Simulation summary

Task: estimate the r²SCAN result for Rh [Fm-3m, no. 225] (hydrostatic tensile loading) (remark: run without spin, though a magnetic state lies lower at the highest stress; past the first instability in r2SCAN).
Answer: length of the most stretched Rh–Rh bond at 10% mean linear strain 2.956 Å, length of the most stretched Rh–Rh bond at 12% mean linear strain 3.010 Å, length of the most stretched Rh–Rh bond at 14% mean linear strain 3.063 Å, length of the most stretched Rh–Rh bond at 16% mean linear strain 3.117 Å and length of the most stretched Rh–Rh bond at 18% mean linear strain 3.171 Å